1. tetragonal CaHf3Pd12 [P4/mmm, no. 123], Y_Hf center (site 1 of 2), 1 in 6: r²SCAN cell length a 4.018 Å, lattice constant c 16.12 Å, average bond length at the dopant site (12 nearest neighbors) 2.866 Å, lattice volume change on a per-atom basis 1.082 %
2. monoclinic La4SbAs2Te [P2/m, no. 10], Br_Te center, 1 in 4: r²SCAN cell length a 7.731 Å, b lattice parameter 4.466 Å, lattice constant c 7.828 Å, average bond length at the dopant site (6 nearest neighbors) 3.302 Å, lattice volume change on a per-atom basis -0.733 %